DFT results

Compound; Space group; System; Method; Remark; Result; lab value
trigonal Sn4S5Se3; P3m1; nanosheet, 1 layer; DFT (LDA); doubtful: it includes the strain energy of another functional's geometry; ΔHf -0.39 eV atom⁻¹; -
orthorhombic zirconium titanate; Pmn2_1; -; rigid-ion Morse (force field); -; volume per atom 19.3 Å³ per atom; -
tetragonal niobium arsenide (100); I4_1md; 5.2 Å film; SCAN; doubtful: it includes the strain energy of another functional's geometry; γ_surf 2.46 J m-2; -
hcp Ag; P63/mmc; (0001) surface, 9.5 Å film; DFT-PBEsol; -; γ_surf 0.98 J m-2; Ag (Fm-3m): mean surface energy = 1.12 J/m² (at the melting point)
orthorhombic alumina (010); Pnnm; 19.4 Å film; DFT-PBE; -; E_vac − E_VBM 7.42 eV; -
GaAlSbAs; I212121; -; DFT-PBE; -; volume per atom 26.7 Å³ per atom; -
orthorhombic FeCo2Pt; Pmmm; neutral cobalt vacancy defect, 32-atom cell; DFT-PBEsol; -; "mean radial displacement of the defect's first coordination shell (positive outward) -0.021 Å; maximum change in position of a host atom 0.101 Å"; -
monoclinic ScBSO2; Cc; -; DFT-PBE; doubtful: the cell and its end members may not have kept one structure; mixing enthalpy with respect to R-3c ScBO3 and R-3c ScBS3 39.33 meV atom⁻¹; -
trigonal Ga3AsSb2; P3m1; neutral arsenic vacancy defect, 24-atom cell; DFT-PBE; -; density of electronic states g(E) within roughly 0.4 eV on either side of the Fermi level 0.169 states/eV per atom; -
Sn2GeTe2Se4; -; nanosheet; PBE+D3(BJ); -; workfunction 5.26 eV; -
Hf2ZrMoO8; Amm2; neutral O vacancy (site 4 of 6), 24-atom cell; DFT-PBE; -; "mean radial displacement of the defect's first coordination shell (positive outward) -0.126 Å; maximum change in position of a host atom 0.873 Å"; -
diamond-cubic germanium (110); -; 8.0 Å film, hydrogen-capped; MACE-MPA-0 (machine-learned potential); -; γ (relative to bulk and molecular H2) 0.342 J m-2; -